{"formula": "Cs2CdSe2O6", "sg": "R-3m", "xc": "r2SCAN", "minimum selenium–oxygen bond distance d_min [Å]": 1.70, "minimum cadmium–oxygen bond distance d_min [Å]": 2.35, "minimum cesium–oxygen bond distance d_min [Å]": 3.21}
{"formula": "CrSbF4", "sg": "Pmn21", "xc": "r2SCAN+U", "minimum chromium–fluorine bond distance d_min [Å]": 1.93, "minimum antimony–fluorine bond distance d_min [Å]": 2.00}